Calculated properties

Ca5Ni2In (I4/mcm) by r2SCAN, for the best-conducting or the mean polarisation (remark: above a zero of ε1 at 5.03 eV that is too damped to count) -> lowest plasmon energy ħω_p (highest-conductivity or averaged polarization) 10.46 eV
C40 WAl2 by r²SCAN -> magnetization M 0.00 μB per atom